We ran r2SCAN on HSE06 geometries on a F–H defect pair (F_O–Hᵢ) in theta-aluminum(III) oxide (charge +1, spin 1/2, on the O site with 3 Al at a mean 1.83 Å, about C1 symmetry, nucleus: O with 3 Al at 1.73 to 1.84 Å, 2.51 Å from the atom with the most spin) (remark: this charge is never the stable one; in a test radical the isotropic part was over 25% off the all-electron value) and found that its isotropic ¹⁷O HFCC is -40.7 MHz and its axial component of the ¹⁷O hyperfine tensor, (A∥ − A_iso)/2 is -8.15 MHz.